Simulation summary

## SiH3SiH2SiH2 adsorbed on a silicon-terminated Mo3Si(110) slab precovered with 7.4 bromine atoms per nm², 1.35 nm² cell
rev-vdW-DF2 results
shortest bond from adsorbate Si to surface Si: 2.32 Å
shortest bond from adsorbate Si to surface Mo: 2.86 Å
shortest bond from adsorbate H to surface Mo: 1.93 Å
longest Si-H bond length within the adsorbate: 1.62 Å
Si-Si bond length within the adsorbate: 2.35 Å

## atomic Si adsorbed on Si-terminated IrSi(011) (axes b < a < c) precovered with 12.7 Si per nm², 1.57 nm² cell
rev-vdW-DF2 results
remark: the surface itself rearranges
shortest bond from adsorbate Si to surface Si: 2.35 Å

## SiH3SiH2 on Si-terminated tetragonal WSi2(112) with 12.9 preadsorbed O atoms per nm², 1.24 nm² cell
rev-vdW-DF2 results
remark: the surface itself rearranges; may include a further rebuilding of the surface
shortest bond from adsorbate Si to surface Si: 2.42 Å
longest Si-H bond length within the adsorbate: 1.58 Å
Si-Si bond length within the adsorbate: 2.36 Å

## SiH2Cl adsorbed on a silicon-terminated NiSi2(111) slab precovered with 8.7 chlorine atoms per nm², 1.15 nm² cell
rev-vdW-DF2 results
remark: the surface itself rearranges; the layer rearranges into a higher form than its reference, and a lower one may exist
shortest bond from adsorbate Si to surface Si: 2.40 Å
Si-H bond length within the adsorbate: 1.48 Å
Si-Cl bond length within the adsorbate: 2.06 Å